{"formula": "CdSnO3", "sg": "C2/m, monoclinic", "case": "(001)-oriented surface, 7.2 Å thick layer", "xc": "GGA-PBEsol", "remark": "doubtful: it includes the strain energy of another functional's geometry", "surface energy [J/m²]": 0.95}
{"formula": "zinc-blende CdTe", "sg": "F-43m", "case": "(110) surface, 13.8 Å film", "xc": "GGA-PBE", "remark": "doubtful: it includes the strain energy of another functional's geometry", "surface energy [J/m²]": 0.19}
{"formula": "ScTaB2", "sg": "Pmn21, orthorhombic", "case": "(100)-oriented surface, 6.3 Å thick layer", "xc": "PET-OMat-S (machine-learned potential)", "surface energy [J/m²]": 2.63}
{"formula": "PtAg3", "sg": "Pm-3m", "case": "(111) surface, 9.3 Å film", "xc": "MACE-MPA-0 (machine-learned potential)", "surface energy [J/m²]": 0.86}
{"formula": "lautite (CuAsS)", "sg": "Pnma, orthorhombic", "case": "(001)-oriented surface, 8.1 Å thick layer", "xc": "PET-OMat-S (machine-learned potential)", "surface energy [J/m²]": 0.91}
{"formula": "AuPt", "sg": "P4/mmm, tetragonal", "case": "(110)-oriented surface, 7.9 Å thick layer", "xc": "EAM (force field)", "surface energy [J/m²]": 0.84}
{"formula": "MgGeO3 ilmenite", "case": "(11-20)-oriented surface, 7.4 Å thick layer", "xc": "LDA", "remark": "doubtful: it includes the strain energy of another functional's geometry", "surface energy [J/m²]": 1.78}
{"formula": "FeNiB2", "sg": "Pmc21, orthorhombic", "case": "(010)-oriented surface, 7.8 Å thick layer", "xc": "PET-OMat-S (machine-learned potential)", "surface energy [J/m²]": 2.32}
{"formula": "VCoSi", "sg": "Pnma", "case": "(100) surface, 8.9 Å film", "xc": "MACE-MPA-0 (machine-learned potential)", "surface energy [J/m²]": 2.95}
{"formula": "MoOSe", "sg": "P213, cubic", "case": "(001)-oriented surface, 5.6 Å thick layer", "xc": "PET-OMAD-S (machine-learned potential)", "remark": "doubtful: the cells may differ in a second way, such as a distortion that only some of them made, so their differences needn't come from the stated change", "surface energy [J/m²]": -0.12}
{"formula": "CsAgCl2", "sg": "Cmcm", "case": "(001) surface, 8.7 Å film", "xc": "PBE+D4", "remark": "doubtful: it includes the strain energy of another functional's geometry", "surface energy [J/m²]": 0.22}
{"formula": "Sc3Al", "sg": "P63/mmc", "case": "(0001) surface, 9.9 Å film", "xc": "GGA-PBEsol", "surface energy [J/m²]": 1.42}
{"formula": "SnGeO4", "sg": "Cmmm", "case": "(100) surface, 6.5 Å film", "xc": "PET-OMAD-S (machine-learned potential)", "surface energy [J/m²]": 1.01}
{"formula": "MgZn2S2Se", "sg": "P3m1, trigonal", "case": "(11-20)-oriented surface, 7.8 Å thick layer", "xc": "PET-OMAD-S+D3(BJ) (machine-learned potential)", "surface energy [J/m²]": 0.73}
{"formula": "BaSi", "sg": "Cmcm, orthorhombic", "case": "(001)-oriented surface, 10.4 Å thick layer", "xc": "GGA-PBE", "surface energy [J/m²]": 0.52}
{"formula": "In2PSb", "sg": "P3m1", "case": "(11-20) surface, 8.9 Å film", "xc": "GGA-PBE", "surface energy [J/m²]": 0.30}